Computed values

Task: estimate the PBE+rVV10L result for PdPt3SiGe3 (Pm) (-1.6% biaxial strain in the (010) plane).
Answer: density of states within about 0.2 eV of the Fermi level 0.240 states/eV per atom

Task: estimate the GGA-PBE result for Ti3CoPd2Ge3 (Amm2).
Answer: density of states within about 0.2 eV of the Fermi level 0.778 states/eV per atom